Calculated properties

LDA gives the (0001) surface of Pd2In3 [P-3m1] (16.9 Å film) (remark: doubtful: it includes the strain energy of another functional's geometry) a surface energy of 1.17 J/m².
PET-OMat-S (machine-learned potential) predicts that TiTaC [R3m] has a shear modulus (Hill average) of 48.80 GPa, a Young's modulus (Hill average) of 133.8 GPa, an elastic constant C11 of 314.6 GPa, an elastic constant C12 of 107.3 GPa, an elastic constant C13 of 108.5 GPa and an elastic constant C33 of 279.1 GPa.